- CaAuSb (space group P6₃mc, #186): DFT-r2SCAN net magnetic moment 0.00 μB/atom